Computed values

dissociation of adsorbed CH3N(CH)CH3 into adsorbed CH3N(C)CH3 and H on Ru(0001); rev-vdW-DF2; d_TS(C-H), breaking bond 1.45 angstrom; magnitude of the imaginary vibrational wavenumber at the saddle point, slab kept rigid 688 cm-1; q_Bader(ads) at the TS -0.33 e; zero-point energy contribution to the forward activation barrier -0.12 eV
surface reaction cyclo[C(CH3)CH2CH2CH2CHCH](ads) → cyclo[C(CH3)CH2CH2CHCHCH](ads) + H(ads) on Mo(110); rev-vdW-DF2; d_TS(C-H), breaking bond 1.49 angstrom; magnitude of the imaginary vibrational wavenumber at the saddle point, slab kept rigid 899 cm-1; q_Bader(ads) at the TS -0.92 e; zero-point energy contribution to the forward activation barrier -0.14 eV